K2ZnCdO3 (P21)
functional: PBEsol
volume: 16.4 Å³/atom

Janus SnSSe (P3m1)
functional: PET-OMat-S+D3(BJ) (machine-learned potential)
volume: 24.2 Å³/atom